{"formula": "VO2F", "sg": "P21/c", "xc": "r2SCAN, of the electrons alone, at long wavelengths", "refractive index": 2.108, "birefringence": 0.595}
{"formula": "AlCoSb2Se6", "sg": "P2_1/m, monoclinic", "xc": "r2SCAN, of the electrons alone, at long wavelengths", "refractive index": 3.821, "birefringence": 0.344}
{"formula": "C-type AlP3O9", "sg": "Cc", "expt.": "AlP3O9 (amorphous): refractive index = 1.531 (at 546.1 nm)", "xc": "r2SCAN, of the electrons alone, at long wavelengths", "refractive index": 1.601, "birefringence": 0.013}